DFT results

## TaNb5As2P4 [Cm, No. 8], neutral As vacancy (V_As) (site 1 of 2), 36-atom cell, chemical potentials of the pure elements
PBEsol results
defect formation energy: 4.00 eV

## ordered InP0.75As0.125Sb0.125 [Amm2, No. 38], neutral In vacancy (V_In) (next to 1 As, 2 P and 1 Sb), supercell of 32 atoms
r2SCAN results
remark: doubtful
net μ_spin per cell: 0.481 Bohr magnetons
largest on-site spin moment: 0.050 Bohr magnetons

## titanium nickel silicide Ti2Ni3Si4 [P21/c, No. 14], Ti-site Zr (Zr_Ti), site fraction 1/8
HSE06 results
density of states N(E) averaged over approximately E_F ± 0.4 eV: 0.312 states/eV per atom

## tantalum vanadium carbide Ta5VC3 [P3m1, No. 156], neutral Ta vacancy (Vac_Ta) (site 3 of 5), 36-atom cell, chemical potentials of the pure elements
r2SCAN results
defect formation energy: 5.01 eV

## intermetallic Pt2NiCuAl6 [Cm, No. 8], Pt-site Zn (Zn_Pt) (next to 8 Al, 2 Cu and 1 Pt), site fraction 1/6
SevenNet-l3i5 (machine-learned potential) results
energy of substitution: 2.58 eV

## intermetallic Ni7RhPd2 [C2, No. 5]
HSE06 results
density of states N(E) averaged over approximately E_F ± 0.4 eV: 0.348 states/eV per atom
spin polarisation in the vicinity of the Fermi level: -32.29 %
largest on-site spin moment: 1.205 Bohr magnetons

## Ti8C2N3 [C2/m, No. 12], neutral Ti vacancy (V_Ti) (next to 1 C and 3 N), supercell of 26 atoms
LDA results
density of states N(E) averaged over approximately E_F ± 0.4 eV: 0.500 states/eV per atom

## hP12-tungsten diboride [P63/mmc, No. 194], B-site S (S_B) (site 3 of 3), site fraction 1/32
PET-MAD-S 1.6 (machine-learned potential) results
energy of substitution: 2.95 eV

## intermetallic BaLa3In2 [Pmc21, No. 26]
PBEsol results
density of states N(E) averaged over approximately E_F ± 0.4 eV: 1.080 states/eV per atom

## CsCoF3 [P63/mmc], (11-20) surface, 6.2 Å film
HSE06 results
mean nearest-neighbour (NN) spacing: 2.203 Å
distance between the top and bottom atomic planes of the slab: 5.176 Å
shortest interatomic distance: 1.999 Å

## yttrium cobalt aluminum carbide YCo2AlC [Cmcm, No. 63], (1 0 0) surface plane, 7.6 Å thick film
r2SCAN results
density of states N(E) averaged over approximately E_F ± 0.2 eV: 0.729 states/eV per atom

## intermetallic Pd3CuGa2 [P4/mmm, No. 123], Cu-site Au (Au_Cu), site fraction 1/4
OFR2 results
remark: doubtful: it includes the strain energy of another functional's geometry
energy of substitution: 0.21 eV

## intermetallic Pd5Cu4 [I4/mmm, No. 139], neutral Pd vacancy (V_Pd) (next to 6 Cu and 6 Pd), copper-rich, 27 atoms/cell
HSE06 results
remark: doubtful: it includes the strain energy of another functional's geometry
defect formation energy: 0.93 eV

## Pb4MgSe4S [I4, No. 79]
r2SCAN results
effective mass of electrons: 0.23 m_0

## LaRhNP(1 0 0) surface [P4/nmm, No. 129], 7.8 Å thick film
PBEsol results
work function: 3.14 eV

## intermetallic CaAgBi [Cmc21, No. 36], Ag-site Pt (Pt_Ag), site fraction 1/8
r2SCAN+D3(BJ)+SOC results
remark: doubtful: it includes the strain energy of another functional's geometry
energy of substitution: -0.49 eV

## SrRh2B2N [I4/mmm], neutral B vacancy, 30-atom cell
r2SCAN+SOC results
density of states N(E) averaged over approximately E_F ± 0.4 eV: 0.461 states/eV per atom

## PbO2 (lead(IV) oxide) [C2/m, No. 12], (1 1 0) surface plane, 8.8 Å thick film
r2SCAN results
mean nearest-neighbour (NN) spacing: 2.104 Å
distance between the top and bottom atomic planes of the slab: 8.749 Å
shortest interatomic distance: 1.998 Å

## MoReS3Se [P2/m, No. 10]
r2SCAN+D3(BJ) results
density of states N(E) averaged over approximately E_F ± 0.4 eV: 0.413 states/eV per atom

## intermetallic NbV5 [P-3m1, No. 164]
PBEsol results
remark: without LO-TO splitting
ω_max(Γ): 273 cm-1

## intermetallic Nb5Cr4Fe(1 1 0) surface [P4/mmm, No. 123], 4.3 Å thick film
PBEsol results
surface energy: 2.67 J m⁻²

## scandium zirconium nitride ScZr4N5, (110)-oriented slab, approximately 10 Å thick, {210} in cubic notation, with oxygen replacing the outermost nitrogen
rev-vdW-DF2 results
density of states N(E) averaged over approximately E_F ± 0.2 eV: 0.442 states/eV per atom

## Cd3BPO7 [Cm, No. 8]
r2SCAN results
effective mass of electrons: 0.41 m_0

## CaMg2AsSb [P3m1, No. 156], neutral native Mg interstitial (Mg_i), 45-atom cell, chemical potentials of the pure elements
LAK results
remark: doubtful: it includes the strain energy of another functional's geometry
defect formation energy: 2.39 eV